Computed values

(10-10) NiAs-type aluminum monophosphide surface (#194), 12.4 Å thick layer
functional: HSE06
remark: doubtful: it includes the strain energy of another functional's geometry
surface formation energy: 1.17 J/m²

(0 0 1) monoclinic RuAsSe surface (#14), 11.3 Å thick layer
functional: GGA-PBEsol
surface formation energy: 1.14 J/m²

(1 0 0) tetragonal Zn2LaMg2 surface (#139), 8.6 Å thick layer
functional: r²SCAN+SOC
surface formation energy: 0.98 J/m²

(10-10) trigonal Cr4Mo3V2 surface (#164), 14.5 Å thick layer
functional: LDA
remark: doubtful: it includes the strain energy of another functional's geometry
surface formation energy: 3.62 J/m²